With r²SCAN+rVV10, we obtain for half-Heusler ZrNiGe (anion: Ge) a ΔE_rxn for hydrolytic decomposition yielding GeH4 of -1.37 eV per H₂O.